BH3* dissociation to BH2* + H* on Cl/Mo(110) with 8.9 Cl atoms/nm², simulation cell of 1.12 nm² in the surface plane | harmonic transition-state theory on optB88-vdW//rev-vdW-DF2 (remark: the same calculation in rev-vdW-DF2 missed its lab check on clean surfaces' barriers; any barrier to entering the layer is left out) | log10 of the reaction probability per collision from the gas (300 °C, if the layer doesn't block it) 0.0
interfacial fluorine interstitial in coincidence-matched CoSi2(111)/3C-SiC(111) with Si termination on both slabs, 1.10 nm² of interface per solute atom, surface cell ratio 9:13, relative rotation 13.9°, residual SiC strain 1.5% / 1.5% | PBEsol (remark: the same calculation in r2SCAN missed its lab check; an idealized interface, with no sites tried inside the SiC; includes a transfer of charge that parted faces wouldn't have) | Rice-Wang change in the work of separation per solute atom (negative if embrittling) (solute on the SiC fracture surface) -3.29 eV
wurtzite GaN in P63mc, Mo on Ga's site, net spin 0 μB at charge +3 and 1 μB at charge +2 | DD-r²SCAN | transition level above valence band (+3/+2) 1.01 eV | transition level below conduction band (+3/+2) 2.68 eV
polar Pca2₁ phase of Hf0.5Zr0.5O2 with 18.8 cat.% Ti, zero stress, one Hf13Zr13Ti6O64 special quasirandom structure (SQS) | r²SCAN+rVV10 | mean static permittivity (at fixed strain) 30.3 | static permittivity along the long axis a (at fixed strain) 24.0 | static permittivity along b (at fixed strain) 33.7 | static permittivity along the polar axis c (at fixed strain) 33.2
rutile stannic oxide in #136, nearest-neighbor In_{Sn}–H_{i} pair, charge 0, atom: In with 6 O at 2.09 to 2.29 Å, part of the defect | HSE06 ΔSCF on r²SCAN geometries (remark: such values missed their lab check, which had only other elements) | core-level In 3d binding-energy shift (relative to In on Sn's site at charge -1) 0.66 eV
tetragonal Ba4Zr3O10 in #139 | HSE06 on r²SCAN+rVV10 geometries | calculated band gap 4.72 eV
clean NiSi(010) surface (indexed in Pnma with b as the shortest axis), surface Si atom (bonded to 4 Ni and Si, and to Si of the adsorbate; 0.2 Å above the adsorbate-free surface's top heavy atom) beside intact adsorbed SiH2I2, coverage = 0.89/nm2 | PBEsol ΔSCF on r²SCAN+rVV10 geometries (remark: its lab check passed, but had no case like this; the thin slab distorts; the surface is metastable, as it has a lower form; partly dissociated, with a bond stretched by over 18%; at best metastable, as a reacted form is lower) | core-level Si 2p3/2 binding energy (from the Fermi level, calibrated to one measured line) 99.47 eV | core-level Si 2p3/2 binding-energy shift (relative to the substrate's own line) -0.29 eV
gas-phase reaction Sn(NH2)3(NMe2) → Sn(NH2)2(NMe2) + NH2 | a collision-limit estimate on ωB97M(2)//PBE0-D3(BJ) (remark: not checked against measurements) | log10 of an upper bound on the high-pressure rate constant in s⁻¹ (200 °C) -15.2 | log10 of an upper bound on the high-pressure rate constant in s⁻¹ (300 °C) -9.3 | log10 of an upper bound on the high-pressure rate constant in s⁻¹ (400 °C) -5.2
gaseous W(NtBu)⁻, quartet, anion of: (tert-butylimido)tungsten | ωB97X-D3(BJ) | Hirshfeld charge on the W atom -0.51 e | Hirshfeld charge on the tert-butylimido ligand -0.49 e | Hirshfeld spin population on the W atom 2.99 | Hirshfeld spin population on the tert-butylimido ligand 0.01
(101) surface of α-cristobalite SiO2 with 4.9 Q³ silanols per nm², reaction O-GaMe2* + O → O-GaMe(CH2)* + OH (hydrogen abstraction by a radical; following O-H* + GaMe3 → O-GaMe2* + CH4; the grafted Ga is bonded to one O and one OH of the surface), periodic cell with a 1.63 nm² cross section | rev-vdW-DF2//r²SCAN+rVV10 (remark: not checked against measurements) | reaction energy (from the separated reactants to the separated products) -0.13 eV | reaction energy (from the separated reactants to the adsorbed products, before desorption) -0.50 eV | desorption energy of the gaseous product 0.38 eV
Ga-site-doped GaN (P63mc, [Sn]/([Sn]+[Ga]) = 6.25%, N_Sn = 2.7×10²¹ cm⁻³), periodic neutral impurities, r2SCAN lattice of the undoped host, spin-orbit coupling neglected | HSE06 on r²SCAN geometries (remark: not checked against measurements) | band velocity relative to the undoped band's (corrected for the array's band folding, at the Fermi surface) 0.92 | spectral weight kept by the unfolded band (at the Fermi surface) 72 % | share of the band on Sn (at the Fermi surface) 14 % | share of the band on the replaced atom before doping (at the Fermi surface) 2.1 %
the reaction CHOH* → CH* + OH* on Al-terminated Al3Ti(110) | rev-vdW-DF2 (remark: this method missed its lab check) | activation barrier from the adsorbed reactant 0.01 eV